DFT results

crystal, space group, system, functional, remark, result
monoclinic NaNbS6, "Cc, No. 9", "Cl replacing S (site 1 of 6), 1 of 24 replaced", HSE06 hybrid DFT, -, unit cell dimension a 7.593 angstrom; cell length b 12.99 angstrom; unit-cell edge length c 7.343 angstrom; ⟨d_NN⟩ at the dopant site 2.596 angstrom; per-atom volume change ΔV/V_0 1.702 %
trigonal AgAu2InSb, "P3m1, No. 156", "(11-20) surface plane, 6.4 Å thick film", MACE-MPA-0 (machine-learned potential), -, surface energy per unit area 0.47 J m⁻²
monoclinic Br4Cl2RuTl2, "C2/m, No. 12", "(110) surface plane, 11.3 Å thick film", DFT (PBEsol), -, density of states within about 0.2 eV of the Fermi energy 0.585 states/eV per atom; spin polarization ratio near the Fermi energy -90.14 %; maximum site-projected spin moment 1.192 μB
ScGaAl2N4, Cmmm, "Ge substituting for Ga, 1 in 4", RS-DDH, doubtful, M_tot per cell 0.250 μB; maximum site-projected spin moment 0.092 μB
NbVP, P31m, "neutral Nb-on-V antisite, 27-atom cell, from the pure elements", PET-OMAD-S (machine-learned potential), -, defect formation energy 0.63 eV
cubic perovskite BaNbO3, Pm-3m, "Re substituting for Nb, 1 in 8", r2SCAN+SOC, -, substitution energy E_sub 3.80 eV
Pd2Sn3, P63/mmc, -, DFT (PBEsol), without LO-TO splitting, highest optical phonon frequency at Γ 188 1/cm
Hg2ZnSe3, P3m1, "I substituting for Se (next to 4 Hg), 1 in 12", HSE06 hybrid DFT, doubtful: it includes the strain energy of another functional's geometry, substitution energy E_sub 0.78 eV
RuOsSe4, P2/m, "neutral Os vacancy, 24-atom cell", r2SCAN meta-GGA, -, computed ε(lowest unoccupied) − ε(highest occupied) 0.000 eV
hexagonal CoIrNb, "P6_3/mmc, No. 194", -, r2SCAN+rVV10, doubtful: it includes the strain energy of another functional's geometry, formation energy -0.38 eV atom⁻¹
ScInMnSe3, Cmcm, -, HISS, not the ground state, total magnetic moment per atom 0.83 μB/atom
monoclinic IrY8Zn2, "C2/m, No. 12", "(100) surface plane, 8.4 Å thick film", HSE12s, -, density of states within about 0.2 eV of the Fermi energy 0.944 states/eV per atom